Calculated properties

Q: What does PBEsol on r2SCAN geometries give for one impact of a neutral 50 eV Ar atom on bare Ge(100)-p(2×2) surface with asymmetric dimers (incident perpendicular to a 0 K slab, targeted 0.1 Å from the uppermost Ge atom, undeflected path passing 0.10 Å from a top Ge atom and 1.87 Å from one 1.6 Å below the top, at the instant of peak force on the projectile) (remark: not checked against measurements; one trajectory, not a mean)?
A: The E_pot relative to the resting slab plus the isolated projectile is 30.34 eV.